When the etch step *GeF + HF(g) → *GeF-F + H (on 1 O) (HF splitting its H-F bond) on rutile-type GeO2(110) bearing 5.6 terminal F/nm² and 5.6 bridging F/nm² after fluorination (supercell cross-section 1.07 nm²) is calculated with RPBE//r2SCAN+rVV10 (remark: not checked against measurements; other bonds change too; sensitive to the slab's thickness), the energy of reaction (infinitely separated reactants to product) is 1.18 eV. We ran r2SCAN+rVV10//rev-vdW-DF2 on SiClF3* dissociation to SiF3* + Cl* over Si-terminated HfSi(210) (lattice constants b < c < a) (remark: not checked against measurements) and found that its reaction energy with each species adsorbed separately is -1.32 eV. When the dissociation of adsorbed SiI3N(CH3)2 into adsorbed SiI2N(CH3)2 and adsorbed I on the Si-terminated (021) surface of ZrSi2 (c < a < b setting) is calculated with r2SCAN+rVV10//rev-vdW-DF2 (remark: not checked against measurements), the reaction energy with each species adsorbed separately is -1.87 eV. When the reaction cyclo[C(CCHO)CCHCHCH]* → cyclo[C(CCH)CCHCHCH]* + O* on Rh(211) precovered with 15.0 O per nm² (cell cross-section 1.07 nm^2) is calculated with r2SCAN+rVV10//rev-vdW-DF2 (remark: not checked against measurements; the surface itself rearranges; the layer rearranges into a higher form than its reference, and a lower one may exist; the search may have missed a lower arrangement of the layer; the slab's lower magnetic state isn't used), the reaction energy with each species adsorbed separately is 1.84 eV. When the surface reaction CH2CNH_ads → CH2CN_ads + H_ads on CoSi2(110), Co/Si termination is calculated with optB88-vdW//rev-vdW-DF2 (remark: not checked against measurements), the reaction energy with each species adsorbed separately is 0.48 eV. When the reaction Hf-O + HCl → Hf-Cl + H-O of one molecule with one Hf-O bond in a-Hf2Si2O5N2 (for one typical 2.22 Å bond joining the target Hf (neighbors: 4 O, 2 N) to the leaving O (neighbors: 1 Si, 2 Hf, angles to this bond 93° and 135°)) is calculated with PBE0-D3(BJ) on r2SCAN+rVV10 geometries (remark: the same calculation in r2SCAN+rVV10 missed its lab check on reaction energies; a learned potential made the glass; other bonds change too; the search is unsure in glasses with a metal; the molecule splits at another bond first), the product-state energy with the free molecule plus empty glass as the zero of energy (negative = more stable) is -0.44 eV. We ran r2SCAN+rVV10//rev-vdW-DF2 on the elementary step cyclo[CCHCH(O)CHCH]* + O* -> cyclo[CCCHCH(O)CH]* + OH* on the Ir(100) surface (remark: not checked against measurements) and found that its reaction energy with each species adsorbed separately is -0.16 eV. When the etch step *TaOCl + *Cl → TaOCl2(g) (the Ta is an adatom, and takes Cl from the terrace) on (110) surface of tantalum carrying 4.9 Cl per nm² on the terrace (1.23 nm^2 surface supercell) is calculated with RPBE//r2SCAN+rVV10 (remark: not checked against measurements; the open-shell product is less sure), the ΔE to the separated products is 3.24 eV and the E_des of the gaseous product is 2.74 eV. We ran rev-vdW-DF2 on the reaction Hf(NH3)Cp2Cl2* → Hf(NH3)Cp2Cl* + Cl* on Hf/N-terminated HfN(100) (remark: this method puts whole depositions too far uphill) and found that its reaction energy with each species adsorbed separately is -0.55 eV. When TaBr dissociation (TaBr* → Ta* + Br*) on TaSi2(10-12), Si terminated, at an Si precoverage of 15.7 per nm² (cell cross-section 1.53 nm^2) is calculated with rev-vdW-DF2 (remark: this method puts whole depositions too far uphill; the surface itself rearranges; the layer rearranges into a lower form than its reference; an adsorbed state may be short-lived; the layer has a lower arrangement that the search missed; the layer is metastable), the reaction energy with each species adsorbed separately is 0.86 eV. We ran r2SCAN+rVV10//rev-vdW-DF2 on the reaction Ru(Me-amd)* → Ru* + Me-amd* on Al/Ru-terminated RuAl(110) (Me-amd: N,N'-dimethylacetamidinate) (remark: this method puts whole depositions too far uphill; the slab's lower magnetic state isn't used) and found that its reaction energy with each species adsorbed separately is 0.24 eV. When the reaction Si-O + H2S → Si-SH + H-O of one molecule with one Si-O bond in Si32C16O48H32 model of organosilicate glass (SiCOH) in which one bridge in four is CH2 (scission of one 1.62 Å bond chosen for its low-energy product, with 4 O around the attacked silicon and 2 Si subtending 131° at the leaving oxygen) is calculated with r2SCAN+rVV10 (remark: this method missed its lab check on reaction energies; the glass is a bond-switching model), the product-state energy with the free molecule plus empty glass as the zero of energy (negative = more stable) is 0.33 eV.